DFT results

m-phase HfO₂(001) on an amorphous SiO₂ layer, Hf atom (bonded to 6 O at 2.07 to 2.37 Å; 2.0 Å from the defect's centre; 4.2 Å into the monoclinic HfO2 from the interface) at an O vacancy (charge -2; 5.9 Å into the monoclinic HfO2 from the interface) in a stack; PBEsol ΔSCF on HSE06 geometries (remark: atoms' shifts narrowly missed their lab check; one small model of the interface; the frozen core made Hf's shifts 21% too large in test molecules); ΔBE (Hf 4f, same atom, with defect minus without) -1.86 eV; initial-state contribution to the Hf 4f core-level shift relative to the same atom without the defect -1.04 eV; final-state component of the Hf 4f CLS vs. the same atom in the defect-free cell -0.82 eV